| Compound | Space group | System | Functional | Result | lab value |
|---|---|---|---|---|---|
| Ta₂O₅ (tantalum pentoxide) | #5 | - | G0W0 with spin-orbit coupling | calculated energy gap 3.90 eV | Ta2O5 (phase not stated): band gap 3.9 eV |
| FeScSi | #62 | (101) face | r²SCAN | surface energy per unit area 1.71 J m-2 | - |